Computed values

optB88-vdW run on Hf3NiSi4 [Pm], at 7.5 GPa finished: electronic density of states at the Fermi level N(E_F) = 0.472 states/eV per atom